First-principles data

Q: What does HSE06+D3(BJ)//r2SCAN+rVV10 give for Si(111), with one F on each top Si atom (remark: an idealized termination; a thin slab's edges, which may be those of its other face)?
A: The valence band maximum relative to the vacuum level is -7.07 eV and the conduction band minimum relative to the vacuum level is -5.48 eV.